Relaxed structures from a DFT study of these cases:
- Co(CO)3(NO) adsorbed on a full inhibitor layer of butanethiol (bound by BuSH → C4H9S* + ½ H2; 5.6 per nm²) on bare TiN(100)
- the reaction Co(CO)3(NO) → Co(CO)3* + NO* at a full inhibitor layer of butanethiol (bound by BuSH → C4H9S* + ½ H2; 5.6 per nm²) on bare TiN(100)
- the reaction Co(CO)3(NO) → O* + C3CoNO3* at a full inhibitor layer of butanethiol (bound by BuSH → C4H9S* + ½ H2; 5.6 per nm²) on bare TiN(100)
- the reaction [C4H9S]* + Co(CO)3(NO) → [C4H9S]Co(CO)2(NO)* + CO at a full inhibitor layer of butanethiol (bound by BuSH → C4H9S* + ½ H2; 5.6 per nm²) on bare TiN(100)
- Co(CO)3(NO) adsorbed on a full inhibitor layer of butanethiol (bound by BuSH → C4H9S* + ½ H2; 5.6 per nm²), less one molecule per cell, on bare TiN(100)
- the reaction [C4H9S]* + Co(CO)3(NO) → [C4H9S]Co(CO)2(NO)* + CO at a full inhibitor layer of butanethiol (bound by BuSH → C4H9S* + ½ H2; 5.6 per nm²), less one molecule per cell, on bare TiN(100)
- the reaction Co(CO)3(NO) → O* + C3CoNO3* at a full inhibitor layer of butanethiol (bound by BuSH → C4H9S* + ½ H2; 5.6 per nm²), less one molecule per cell, on bare TiN(100)

They can include metastable forms and reference structures, such as a clean host or a free molecule. Learned potentials proposed many of the starting structures, and made any amorphous part.

A slab (C39CoH81N81O4S9Ti80), relaxed in r2SCAN+rVV10 with the first 80 atoms held:
295
Lattice="13.3585 0 0 0 13.3585 0 0 0 30" pbc="T T F"
N 0 0 6
N 6.679 0 6
Ti 4.676 0.668 6
Ti 11.355 0.668 6
N 2.672 1.336 6
N 9.351 1.336 6
Ti 0.668 2.004 6
Ti 7.347 2.004 6
N 5.343 2.672 6
N 12.023 2.672 6
Ti 3.34 3.34 6
Ti 10.019 3.34 6
N 1.336 4.008 6
N 8.015 4.008 6
Ti 6.011 4.676 6
Ti 12.691 4.676 6
N 4.008 5.343 6
N 10.687 5.343 6
Ti 2.004 6.011 6
Ti 8.683 6.011 6
N 0 6.679 6
N 6.679 6.679 6
Ti 4.676 7.347 6
Ti 11.355 7.347 6
N 2.672 8.015 6
N 9.351 8.015 6
Ti 0.668 8.683 6
Ti 7.347 8.683 6
N 5.343 9.351 6
N 12.023 9.351 6
Ti 3.34 10.019 6
Ti 10.019 10.019 6
N 1.336 10.687 6
N 8.015 10.687 6
Ti 6.011 11.355 6
Ti 12.691 11.355 6
N 4.008 12.023 6
N 10.687 12.023 6
Ti 2.004 12.691 6
Ti 8.683 12.691 6
Ti 0 0 8.112
Ti 6.679 0 8.112
N 4.676 0.668 8.112
N 11.355 0.668 8.112
Ti 2.672 1.336 8.112
Ti 9.351 1.336 8.112
N 0.668 2.004 8.112
N 7.347 2.004 8.112
Ti 5.343 2.672 8.112
Ti 12.023 2.672 8.112
N 3.34 3.34 8.112
N 10.019 3.34 8.112
Ti 1.336 4.008 8.112
Ti 8.015 4.008 8.112
N 6.011 4.676 8.112
N 12.691 4.676 8.112
Ti 4.008 5.343 8.112
Ti 10.687 5.343 8.112
N 2.004 6.011 8.112
N 8.683 6.011 8.112
Ti 0 6.679 8.112
Ti 6.679 6.679 8.112
N 4.676 7.347 8.112
N 11.355 7.347 8.112
Ti 2.672 8.015 8.112
Ti 9.351 8.015 8.112
N 0.668 8.683 8.112
N 7.347 8.683 8.112
Ti 5.343 9.351 8.112
Ti 12.023 9.351 8.112
N 3.34 10.019 8.112
N 10.019 10.019 8.112
Ti 1.336 10.687 8.112
Ti 8.015 10.687 8.112
N 6.011 11.355 8.112
N 12.691 11.355 8.112
Ti 4.008 12.023 8.112
Ti 10.687 12.023 8.112
N 2.004 12.691 8.112
N 8.683 12.691 8.112
Ti 4.706 0.678 10.219
Ti 11.374 0.691 10.239
N 2.67 1.32 10.221
Ti 0.646 2.045 10.223
Ti 7.344 2.03 10.243
Ti 3.337 3.366 10.205
N 1.342 4.009 10.242
N 3.994 5.339 10.224
Ti 8.681 6.01 10.217
Ti 4.663 7.307 10.244
Ti 11.342 7.34 10.234
Ti 0.686 8.685 10.235
Ti 7.319 8.683 10.238
Ti 3.342 10.007 10.229
Ti 10.03 10.027 10.222
Ti 12.671 11.347 10.234
Ti 6.02 11.367 10.222
Ti 2.008 12.654 10.188
Ti 8.665 12.699 10.248
N 6.682 0.017 10.264
N 9.355 1.335 10.282
N 5.337 2.665 10.269
N 12.02 2.688 10.296
Ti 10.034 3.329 10.254
N 8.008 4.016 10.281
Ti 5.956 4.652 10.266
Ti 12.726 4.666 10.27
N 10.694 5.336 10.267
Ti 2.017 5.978 10.266
N 0.004 6.682 10.292
N 6.671 6.664 10.268
N 2.675 8.001 10.269
N 9.338 8.026 10.263
N 5.333 9.349 10.28
N 12.026 9.34 10.267
N 1.329 10.683 10.262
N 8.017 10.682 10.269
N 4.017 12.014 10.259
N 10.681 12.04 10.272
N 0.006 13.353 10.27
Ti 2.671 1.276 12.188
N 0.715 1.985 12.243
N 3.308 3.219 12.163
N 8.72 6.053 12.241
N 6.068 11.395 12.246
N 2.071 12.697 12.207
N 4.621 0.663 12.3
N 11.427 0.709 12.254
N 7.38 2.059 12.266
N 9.966 3.299 12.322
N 5.915 4.639 12.257
N 12.782 4.706 12.29
N 1.982 6.009 12.32
N 4.714 7.336 12.27
N 11.282 7.328 12.288
N 7.26 8.649 12.292
N 0.73 8.714 12.257
N 3.285 10 12.296
N 10.076 10.058 12.252
N 12.627 11.329 12.303
N 8.608 12.669 12.294
Ti 6.66 0.071 12.376
Ti 9.397 1.311 12.393
Ti 8.01 4.017 12.39
Ti 10.643 5.369 12.375
Ti 6.679 6.666 12.358
Ti 13.335 6.686 12.397
Ti 2.703 8.028 12.387
Ti 9.33 8.052 12.37
Ti 12.04 9.333 12.381
Ti 5.329 9.388 12.402
Ti 1.328 10.726 12.372
Ti 8.014 10.68 12.37
Ti 4.036 11.984 12.373
Ti 10.679 12.038 12.387
Ti -0.001 13.344 12.369
Ti 12.058 2.761 12.586
Ti 5.239 2.755 12.665
Ti 1.472 3.936 12.746
Ti 3.907 5.374 12.98
O 4.274 3.898 14.269
N 2.919 4.362 14.305
S 10.272 0.052 14.514
O 12.779 1.923 14.525
S 11.377 4.507 14.525
S 7.651 5.484 14.496
S 12.914 8.182 14.52
S 8.9 9.464 14.487
S 4.947 10.932 14.522
S 0.999 12.19 14.476
S 6.385 1.462 14.556
S 3.706 7.328 14.608
C 0.35 2.669 14.659
H 9.406 3.31 15.245
H 10.711 7.482 15.225
H 6.716 8.648 15.153
H 12.2 11.426 15.236
H 8.105 12.573 15.209
H 2.796 10.157 15.281
Co 1.605 3.555 15.374
H 4.292 0.723 15.529
C 10.177 3.906 15.746
H 5.703 4.609 15.664
H 1.787 6.465 15.725
C 11.673 7.619 15.728
C 7.673 8.81 15.661
C 13.172 11.588 15.713
C 9.084 12.695 15.687
C 3.756 10.354 15.767
C 5.319 0.829 15.892
C 6.748 4.778 15.917
H 9.456 11.696 15.924
C 2.557 7.179 16.008
H 8.044 7.831 15.969
H 0.177 10.613 16.05
H 7.207 3.8 16.086
H 9.687 4.801 16.138
H 12.005 6.642 16.08
H 2.071 8.152 16.114
H 4.149 9.399 16.123
H 5.687 13.181 16.104
C 0.754 4.63 16.449
H 12.642 0.152 16.51
H 11.02 2.089 16.497
H 11.149 9.543 16.546
H 7.044 10.67 16.525
C 2.114 2.368 16.554
H 3.104 12.233 16.597
H 8.513 1.142 16.693
C 8.996 0.192 16.942
C 10.85 3.105 16.857
C 11.546 8.584 16.896
C 7.517 9.74 16.855
C 3.591 11.312 16.933
C 13.067 12.568 16.871
H 4.806 2.62 16.966
H 6.294 6.559 17.019
C 5.386 1.706 17.137
H 11.831 3.524 17.083
C 6.893 5.655 17.15
O 0.094 5.158 17.237
H 3.614 5.752 17.224
H 8.511 10.004 17.228
H 0.713 12.802 17.237
H 10.008 0.433 17.278
H 6.42 2.029 17.299
H 7.935 5.983 17.251
C 3.268 6.79 17.296
H 12.542 8.783 17.312
H 4.578 11.595 17.314
O 2.126 1.585 17.4
H 4.169 7.406 17.404
H 9.667 7.783 17.568
H 5.736 8.801 17.612
H 1.799 10.383 17.68
H 11.217 11.798 17.658
H 7.249 12.589 17.742
H 8.97 2.903 17.899
C 10.654 8.011 17.991
C 6.717 9.111 17.99
C 12.228 12.022 18.019
C 10.019 3.105 18.14
C 2.787 10.671 18.06
C 8.257 12.853 18.075
H 3.943 0.49 18.168
H 11.074 7.055 18.318
H 7.223 8.196 18.309
H 8.758 11.902 18.286
C 4.887 0.984 18.387
H 5.434 4.624 18.355
C 6.482 4.935 18.429
H 9.755 5.253 18.353
H 3.282 9.738 18.357
H 12.647 11.066 18.353
H 7.064 4.011 18.519
C 2.396 6.982 18.539
H 1.899 7.956 18.476
H 5.593 0.19 18.646
H 1.601 6.239 18.556
H 10.345 2.277 18.774
H 11.77 0.601 18.876
C 10.123 4.402 18.928
H 10.087 9.904 18.896
H 6.004 10.942 18.928
H 2.152 12.517 19.012
H 7.706 1.277 19.192
H 11.161 4.61 19.198
C 10.499 8.935 19.19
C 6.532 10.023 19.195
C 12.162 12.989 19.192
H 3.962 2.688 19.349
C 2.63 11.571 19.278
C 8.185 0.31 19.358
C 4.702 1.916 19.576
H 6.074 6.687 19.643
H 7.496 10.31 19.624
H 13.156 13.163 19.61
C 6.686 5.785 19.676
H 11.465 9.123 19.666
H 3.603 11.808 19.715
H 9.184 0.5 19.755
H 5.635 2.417 19.843
H 9.537 4.353 19.849
H 7.731 6.094 19.769
C 3.198 6.901 19.829
H 3.709 5.939 19.917
H 3.961 7.684 19.868
H 9.835 8.504 19.943
H 5.956 9.526 19.979
H 2.024 11.092 20.049
H 11.522 12.61 19.992
H 7.615 13.142 20.126
H 4.353 1.369 20.454
H 6.418 5.235 20.581
H 2.557 7.019 20.705

A slab (C39CoH81N81O4S9Ti80), relaxed in r2SCAN+rVV10 with the first 80 atoms held:
295
Lattice="13.3585 0 0 0 13.3585 0 0 0 30" pbc="T T F"
N 0 0 6
N 6.679 0 6
Ti 4.676 0.668 6
Ti 11.355 0.668 6
N 2.672 1.336 6
N 9.351 1.336 6
Ti 0.668 2.004 6
Ti 7.347 2.004 6
N 5.343 2.672 6
N 12.023 2.672 6
Ti 3.34 3.34 6
Ti 10.019 3.34 6
N 1.336 4.008 6
N 8.015 4.008 6
Ti 6.011 4.676 6
Ti 12.691 4.676 6
N 4.008 5.343 6
N 10.687 5.343 6
Ti 2.004 6.011 6
Ti 8.683 6.011 6
N 0 6.679 6
N 6.679 6.679 6
Ti 4.676 7.347 6
Ti 11.355 7.347 6
N 2.672 8.015 6
N 9.351 8.015 6
Ti 0.668 8.683 6
Ti 7.347 8.683 6
N 5.343 9.351 6
N 12.023 9.351 6
Ti 3.34 10.019 6
Ti 10.019 10.019 6
N 1.336 10.687 6
N 8.015 10.687 6
Ti 6.011 11.355 6
Ti 12.691 11.355 6
N 4.008 12.023 6
N 10.687 12.023 6
Ti 2.004 12.691 6
Ti 8.683 12.691 6
Ti 0 0 8.112
Ti 6.679 0 8.112
N 4.676 0.668 8.112
N 11.355 0.668 8.112
Ti 2.672 1.336 8.112
Ti 9.351 1.336 8.112
N 0.668 2.004 8.112
N 7.347 2.004 8.112
Ti 5.343 2.672 8.112
Ti 12.023 2.672 8.112
N 3.34 3.34 8.112
N 10.019 3.34 8.112
Ti 1.336 4.008 8.112
Ti 8.015 4.008 8.112
N 6.011 4.676 8.112
N 12.691 4.676 8.112
Ti 4.008 5.343 8.112
Ti 10.687 5.343 8.112
N 2.004 6.011 8.112
N 8.683 6.011 8.112
Ti 0 6.679 8.112
Ti 6.679 6.679 8.112
N 4.676 7.347 8.112
N 11.355 7.347 8.112
Ti 2.672 8.015 8.112
Ti 9.351 8.015 8.112
N 0.668 8.683 8.112
N 7.347 8.683 8.112
Ti 5.343 9.351 8.112
Ti 12.023 9.351 8.112
N 3.34 10.019 8.112
N 10.019 10.019 8.112
Ti 1.336 10.687 8.112
Ti 8.015 10.687 8.112
N 6.011 11.355 8.112
N 12.691 11.355 8.112
Ti 4.008 12.023 8.112
Ti 10.687 12.023 8.112
N 2.004 12.691 8.112
N 8.683 12.691 8.112
Ti 4.658 0.661 10.246
Ti 11.378 0.667 10.228
N 2.672 1.337 10.25
Ti 0.676 1.997 10.239
Ti 7.361 1.995 10.225
N 12.023 2.675 10.249
Ti 10.011 3.316 10.246
Ti 5.995 4.659 10.244
Ti 12.713 4.671 10.231
N 10.685 5.338 10.235
Ti 1.991 6.005 10.234
Ti 8.665 6.021 10.203
Ti 4.682 7.352 10.218
Ti 11.341 7.362 10.212
Ti 0.684 8.687 10.221
Ti 7.327 8.676 10.23
Ti 3.327 10.017 10.229
Ti 10.027 10.031 10.22
Ti 12.686 11.348 10.233
Ti 6.03 11.37 10.225
Ti 2.023 12.72 10.237
Ti 8.683 12.692 10.238
N 6.682 0.004 10.265
N 9.363 1.325 10.286
N 5.341 2.661 10.271
Ti 3.308 3.314 10.265
N 1.332 4.006 10.251
N 8.011 4.008 10.268
N 3.996 5.338 10.278
N 6.672 6.665 10.262
N 13.347 6.686 10.262
N 2.675 8.008 10.259
N 9.337 8.027 10.253
N 12.027 9.347 10.26
N 5.336 9.361 10.267
N 1.334 10.699 10.269
N 8.019 10.679 10.268
N 4.015 12.011 10.277
N 10.686 12.029 10.262
N 0.01 13.347 10.288
N 0.624 2.002 12.241
Ti 10.678 5.345 12.214
N 8.726 6.045 12.237
N 11.266 7.323 12.247
N 4.674 0.627 12.275
N 11.414 0.685 12.252
N 7.396 2.032 12.262
Ti 5.343 2.63 12.318
N 3.371 3.315 12.345
N 5.935 4.638 12.295
N 12.673 4.721 12.333
Ti 4.002 5.395 12.348
N 1.94 6.003 12.281
N 4.73 7.358 12.253
N 7.27 8.646 12.275
N 0.724 8.714 12.266
N 3.273 9.99 12.282
N 10.076 10.044 12.263
N 12.627 11.323 12.28
N 6.08 11.388 12.258
N 2.062 12.718 12.266
N 8.64 12.659 12.298
Ti 6.706 0.011 12.441
Ti 9.373 1.306 12.38
Ti 12.018 2.677 12.358
N 10.017 3.343 12.413
Ti 1.349 4.01 12.381
Ti 8.016 4.02 12.377
Ti 6.696 6.635 12.368
Ti 13.343 6.7 12.357
Ti 2.689 8.004 12.385
Ti 9.323 8.038 12.358
Ti 12.015 9.325 12.353
Ti 5.334 9.362 12.378
Ti 1.329 10.677 12.393
Ti 8.032 10.664 12.366
Ti 4.047 12.014 12.378
Ti 10.694 12.036 12.408
Ti 0.039 13.326 12.417
Ti 2.614 1.334 12.735
N 1.852 1.513 14.465
C 2.113 3.968 14.465
S 7.615 5.377 14.505
S 12.847 8.056 14.461
S 8.894 9.356 14.497
S 4.957 10.767 14.5
S 0.962 11.899 14.546
O 3.122 1.103 14.587
S 6.655 1.155 14.634
S 3.569 7.041 14.55
S 10.459 13.22 14.572
S 12.541 2.828 14.772
H 10.72 7.045 15.033
H 11.004 4.592 15.095
H 6.691 8.548 15.093
H 5.434 4.558 15.155
H 2.805 9.95 15.216
H 12.197 10.985 15.261
H 9.51 2.722 15.401
O 2.827 3.988 15.358
H 1.465 6.212 15.39
H 8.445 12.216 15.448
C 11.652 7.262 15.572
C 7.643 8.668 15.625
C 11.335 3.779 15.749
C 6.402 4.65 15.658
C 3.773 10.101 15.706
C 13.177 11.128 15.729
H 4.862 0.025 15.779
C 2.241 6.873 15.787
C 9.45 12.388 15.844
H 6.751 3.64 15.877
H 12.105 6.313 15.868
H 7.985 7.669 15.897
H 1.779 7.859 15.87
H 0.219 10.134 15.944
Co 0.709 1.77 15.961
H 4.151 9.117 15.991
H 9.9 11.406 16.011
C 5.875 0.316 16.057
H 6.442 12.758 16.246
C 10.14 3 16.252
H 10.91 9.044 16.51
H 11.893 4.233 16.571
H 7.013 10.492 16.565
H 3.159 11.937 16.646
H 10.484 2.068 16.693
H 5.67 6.37 16.72
C 11.377 8.101 16.809
H 12.524 12.874 16.775
H 9.167 4.804 16.891
C 6.285 5.488 16.926
C 7.477 9.544 16.858
C 3.634 10.991 16.929
H 8.827 0.745 16.97
C 13.073 11.953 17.001
C 1.98 1.436 17.056
H 5.173 2.046 17.104
H 3.29 5.493 17.069
C 9.413 13.195 17.134
H 7.276 5.862 17.203
C 2.698 6.403 17.155
C 5.866 1.219 17.281
H 8.33 3.339 17.337
C 9.324 3.79 17.273
H 12.332 8.354 17.282
H 8.467 9.788 17.257
H 4.629 11.239 17.312
H 0.718 12.26 17.314
H 10.429 0.159 17.386
H 6.857 1.67 17.414
C 13.098 1.942 17.368
H 9.524 7.154 17.359
H 0.853 5.399 17.585
H 3.353 7.161 17.602
H 5.663 8.614 17.555
H 1.833 10.054 17.643
C 10.496 7.372 17.816
H 11.404 10.88 17.832
O 2.772 1.352 17.882
H 4.745 4.295 17.865
C 6.653 8.871 17.95
H 10.946 6.401 18.048
C 2.827 10.306 18.029
C 5.728 4.709 18.112
C 1.5 6.146 18.065
H 0.903 7.063 18.146
C 12.401 11.205 18.145
H 7.845 12.062 18.071
H 7.125 7.921 18.216
H 6.372 3.846 18.303
H 3.305 9.352 18.282
C 8.839 12.436 18.323
O 12.531 2.038 18.363
H 12.963 10.288 18.355
H 4.54 13.312 18.407
H 9.452 11.551 18.527
C 5.479 0.484 18.562
C 9.925 3.834 18.672
H 10.939 4.24 18.678
H 6.228 13.077 18.779
H 9.839 9.131 18.909
H 6.019 10.678 18.979
H 9.979 2.833 19.104
C 10.298 8.159 19.105
H 2.27 12.135 19.058
H 5.006 6.435 19.217
C 6.505 9.725 19.202
H 11.752 12.967 19.225
H 9.319 4.456 19.335
C 2.702 11.158 19.285
H 8.193 0.857 19.374
H 2.482 4.737 19.386
C 5.639 5.558 19.372
C 12.301 12.043 19.411
C 1.9 5.66 19.451
H 4.565 2.164 19.58
H 11.255 8.342 19.601
H 7.48 9.948 19.642
C 8.767 13.307 19.57
H 6.63 5.916 19.668
H 3.683 11.333 19.735
C 5.344 1.419 19.756
H 9.654 7.623 19.806
H 13.292 12.322 19.775
H 9.763 0.255 19.895
H 6.276 1.957 19.949
H 2.517 6.402 19.964
H 5.905 9.216 19.959
H 2.071 10.678 20.036
H 1.026 5.462 20.074
H 5.226 4.991 20.209
H 11.789 11.503 20.21
H 8.289 12.785 20.401
H 5.085 0.87 20.664

A slab (C38CoH81N81O3S9Ti80), relaxed in r2SCAN+rVV10 with the first 80 atoms held:
293
Lattice="13.3585 0 0 0 13.3585 0 0 0 30" pbc="T T F"
N 0 0 6
N 6.679 0 6
Ti 4.676 0.668 6
Ti 11.355 0.668 6
N 2.672 1.336 6
N 9.351 1.336 6
Ti 0.668 2.004 6
Ti 7.347 2.004 6
N 5.343 2.672 6
N 12.023 2.672 6
Ti 3.34 3.34 6
Ti 10.019 3.34 6
N 1.336 4.008 6
N 8.015 4.008 6
Ti 6.011 4.676 6
Ti 12.691 4.676 6
N 4.008 5.343 6
N 10.687 5.343 6
Ti 2.004 6.011 6
Ti 8.683 6.011 6
N 0 6.679 6
N 6.679 6.679 6
Ti 4.676 7.347 6
Ti 11.355 7.347 6
N 2.672 8.015 6
N 9.351 8.015 6
Ti 0.668 8.683 6
Ti 7.347 8.683 6
N 5.343 9.351 6
N 12.023 9.351 6
Ti 3.34 10.019 6
Ti 10.019 10.019 6
N 1.336 10.687 6
N 8.015 10.687 6
Ti 6.011 11.355 6
Ti 12.691 11.355 6
N 4.008 12.023 6
N 10.687 12.023 6
Ti 2.004 12.691 6
Ti 8.683 12.691 6
Ti 0 0 8.112
Ti 6.679 0 8.112
N 4.676 0.668 8.112
N 11.355 0.668 8.112
Ti 2.672 1.336 8.112
Ti 9.351 1.336 8.112
N 0.668 2.004 8.112
N 7.347 2.004 8.112
Ti 5.343 2.672 8.112
Ti 12.023 2.672 8.112
N 3.34 3.34 8.112
N 10.019 3.34 8.112
Ti 1.336 4.008 8.112
Ti 8.015 4.008 8.112
N 6.011 4.676 8.112
N 12.691 4.676 8.112
Ti 4.008 5.343 8.112
Ti 10.687 5.343 8.112
N 2.004 6.011 8.112
N 8.683 6.011 8.112
Ti 0 6.679 8.112
Ti 6.679 6.679 8.112
N 4.676 7.347 8.112
N 11.355 7.347 8.112
Ti 2.672 8.015 8.112
Ti 9.351 8.015 8.112
N 0.668 8.683 8.112
N 7.347 8.683 8.112
Ti 5.343 9.351 8.112
Ti 12.023 9.351 8.112
N 3.34 10.019 8.112
N 10.019 10.019 8.112
Ti 1.336 10.687 8.112
Ti 8.015 10.687 8.112
N 6.011 11.355 8.112
N 12.691 11.355 8.112
Ti 4.008 12.023 8.112
Ti 10.687 12.023 8.112
N 2.004 12.691 8.112
N 8.683 12.691 8.112
Ti 4.661 0.659 10.243
Ti 11.372 0.672 10.226
N 2.677 1.34 10.239
Ti 0.681 1.989 10.233
Ti 7.365 1.999 10.232
Ti 3.336 3.319 10.246
Ti 10.017 3.315 10.248
Ti 12.694 4.686 10.224
N 10.679 5.34 10.237
Ti 2.018 5.994 10.24
Ti 8.66 6.014 10.21
Ti 4.684 7.327 10.231
Ti 11.339 7.361 10.216
N 2.671 8.012 10.236
Ti 0.654 8.691 10.206
Ti 7.323 8.671 10.233
Ti 3.333 10.03 10.217
Ti 10.029 10.03 10.222
Ti 6.034 11.366 10.228
Ti 12.685 11.353 10.231
Ti 2.029 12.722 10.233
Ti 8.683 12.691 10.238
N 6.684 0.001 10.262
N 9.362 1.325 10.287
N 5.35 2.658 10.278
N 12.028 2.678 10.256
N 1.335 4.003 10.26
N 8.01 4.007 10.272
Ti 5.977 4.666 10.258
N 3.998 5.335 10.262
N 6.67 6.661 10.275
N 13.354 6.686 10.263
N 9.335 8.026 10.257
N 5.333 9.349 10.264
N 12.021 9.35 10.26
N 1.332 10.703 10.261
N 8.019 10.676 10.27
N 4.019 12.013 10.273
N 10.687 12.03 10.263
N 0.012 13.348 10.278
N 11.427 0.692 12.245
Ti 10.678 5.348 12.223
N 8.716 6.048 12.232
Ti 2.666 8.014 12.219
N 0.715 8.721 12.245
N 4.685 0.623 12.254
N 0.643 1.999 12.254
N 7.401 2.03 12.274
Ti 5.35 2.629 12.332
N 3.342 3.324 12.285
Ti 1.318 4.004 12.282
N 5.951 4.632 12.325
N 12.679 4.73 12.314
N 11.276 7.329 12.269
N 7.263 8.639 12.278
N 3.261 9.997 12.254
N 10.078 10.047 12.26
N 12.629 11.328 12.284
N 6.075 11.382 12.28
N 2.075 12.728 12.253
N 8.638 12.653 12.29
Ti 6.696 0.003 12.442
Ti 9.379 1.306 12.397
Ti 12.038 2.682 12.365
N 10.03 3.336 12.412
Ti 8.039 4.009 12.404
N 1.978 6.015 12.37
Ti 6.677 6.625 12.358
Ti 13.338 6.705 12.36
N 4.666 7.356 12.357
Ti 9.327 8.04 12.361
Ti 5.336 9.342 12.371
Ti 12.032 9.321 12.365
Ti 1.321 10.691 12.378
Ti 8.027 10.662 12.368
Ti 4.035 11.994 12.357
Ti 10.699 12.033 12.394
Ti 0.048 13.336 12.388
Ti 3.975 5.342 12.534
Ti 2.656 1.376 12.72
O 3.321 1.324 14.513
N 2.068 1.793 14.48
S 12.928 8.073 14.502
S 8.907 9.363 14.493
S 4.906 10.563 14.504
S 0.974 11.979 14.512
S 10.421 13.295 14.534
S 6.619 1.095 14.633
S 7.877 5.255 14.565
S 12.732 2.909 14.783
S 3.907 5.294 14.88
H 2.736 9.589 14.938
H 11.013 4.53 15.133
H 10.754 7.184 15.081
H 6.73 8.501 15.091
H 1.507 5.214 15.195
H 12.148 11.217 15.206
H 2.11 6.871 15.265
H 6.019 3.992 15.449
H 8.379 12.321 15.379
C 3.674 9.671 15.505
C 2.316 5.845 15.583
C 11.685 7.372 15.629
C 7.678 8.643 15.624
H 4.057 8.657 15.676
C 13.131 11.281 15.685
H 4.824 13.224 15.685
H 9.906 2.517 15.844
C 11.558 3.857 15.803
C 9.378 12.487 15.791
C 6.94 4.398 15.87
H 8.045 7.652 15.897
H 0.095 10.263 15.907
C 5.804 0.216 16.012
Co 1.065 2.142 15.977
H 12.081 6.414 15.962
H 9.817 11.503 15.974
H 7.547 3.547 16.185
H 6.409 12.691 16.236
H 12.153 4.473 16.479
H 10.989 9.209 16.504
C 10.581 2.985 16.567
H 7.016 10.462 16.55
H 3.001 11.377 16.612
H 6.035 6.168 16.661
H 12.706 13.128 16.697
C 11.434 8.264 16.834
C 3.437 10.395 16.822
H 8.762 0.868 16.884
C 7.489 9.521 16.852
C 13.096 12.132 16.943
C 2.047 1.146 16.957
H 4.905 1.868 17.037
H 11.131 2.17 17.045
C 6.635 5.329 17.03
C 2.369 5.766 17.099
C 9.338 13.313 17.067
C 5.679 1.117 17.233
H 9.45 4.707 17.178
H 10.355 0.272 17.312
H 0.861 7.269 17.348
H 12.393 8.512 17.302
H 1.559 9.463 17.3
H 8.47 9.779 17.262
H 4.402 10.58 17.306
H 0.762 12.275 17.291
H 6.611 1.675 17.38
H 2.561 4.73 17.404
H 7.569 5.753 17.419
H 9.557 7.385 17.421
C 0.461 2.757 17.476
H 0.254 5.631 17.454
H 3.223 6.353 17.457
H 5.678 8.565 17.526
C 9.787 3.763 17.617
O 2.567 0.414 17.672
C 1.089 6.276 17.748
H 11.272 11.313 17.747
H 4.958 4.21 17.755
C 2.538 9.613 17.77
H 8.88 3.198 17.856
C 10.538 7.589 17.866
H 2.959 8.611 17.92
C 6.658 8.843 17.935
H 7.77 12.187 18.019
H 10.963 6.613 18.121
C 12.293 11.516 18.08
C 5.888 4.626 18.156
H 7.14 7.903 18.219
H 12.725 10.544 18.343
C 8.759 12.578 18.268
H 4.558 12.98 18.311
C 5.355 0.339 18.508
O 0.198 3.13 18.532
H 6.479 3.773 18.504
H 9.375 11.701 18.495
H 11.472 4.576 18.748
H 6.224 13.107 18.799
C 10.545 4.023 18.912
H 9.961 9.401 18.917
H 5.978 10.653 18.93
H 4.993 6.41 19.01
H 1.973 11.314 18.991
H 11.883 0.046 19.064
C 10.374 8.413 19.136
C 2.371 10.305 19.116
C 6.479 9.713 19.172
H 8.079 1.008 19.289
C 5.583 5.547 19.329
C 1.178 6.331 19.266
C 12.282 12.416 19.308
H 4.085 1.851 19.408
H 10.815 3.084 19.4
C 8.681 0.119 19.494
H 9.935 4.602 19.609
H 1.979 7.004 19.584
H 11.338 8.566 19.628
H 7.447 9.962 19.615
H 3.333 10.394 19.628
C 4.961 1.249 19.663
H 1.389 5.343 19.682
H 0.245 6.687 19.71
H 13.294 12.561 19.692
H 9.675 0.457 19.793
H 6.504 5.93 19.779
H 9.707 7.924 19.848
H 1.692 9.754 19.771
H 5.77 1.939 19.916
H 5.885 9.203 19.933
H 5.021 5.028 20.108
H 11.674 11.998 20.113
H 8.232 12.962 20.347
H 4.723 0.674 20.561
